Simulation summary

At the r2SCAN with independent particles and HSE06's gap, where absorption reaches 1 per μm level, LaTcO5 [Cmcm] (remark: by direct transitions alone, 0.19 eV above the indirect gap) shows an E(α = 1 μm⁻¹) of 3.15 eV.
According to r2SCAN+D4 with independent particles and HSE06's gap, where absorption reaches 1 per μm, Ga4Ge3SiSe4 [R-3m] has an E(α = 1 μm⁻¹) of 1.36 eV.